Computed values

Q: What does ωB97M-V//PBE0-D3(BJ) give for the gas-phase reaction SiH2Cl2 → SiH2Cl + Cl (remark: not checked against measurements)?
A: The reaction enthalpy at 298 K is 467.4 kJ/mol.

Task: estimate the CCSD(T)//ωB97X-D3(BJ) result for the gas-phase ligand exchange MoO2Cl2 + AlH(CH3)2 → MoH(O)2Cl + Al(CH3)2Cl (remark: not checked against measurements).
Answer: reaction enthalpy at 298 K -44.4 kJ/mol